First-principles data

1. glassy InGaZnO4, Zn atom (bonded to 5 O; 3.54 Å from the defect) at an O vacancy holding one H (charge -1; as H on metal; the missing O was bonded to 1 In and 3 Zn; nearest metals In at 1.4 Å, Zn at 2.2 Å, Zn at 2.4 Å, Zn at 3.0 Å and In at 3.2 Å): r²SCAN (remark: not checked against measurements; a learned potential made the glass; metals trap two of the electrons, and in HSE06 such forms are almost never as stable as charge +1; includes a lasting rearrangement of the glass; without the cell's charged background, about 0.2 eV higher per unit of positive charge; with the core hole its sign may differ) initial-state Zn 1s core-level shift (CLS) from the mean Zn binding energy in the defect-free film 0.19 eV, initial-state chemical shift of the Zn 1s XPS binding energy from the same atom's defect-free value -0.07 eV